{"formula": "Fr₃CuAg₂As₂", "sg": "C2/m, #12", "xc": "HSE06", "average As-site bond length (3 nearest neighbors) [angstrom]": 2.481}
{"formula": "AlAsSe", "sg": "P2₁/m, #11", "xc": "HSE06+D3", "average As-site bond length (3 nearest neighbors) [angstrom]": 2.479}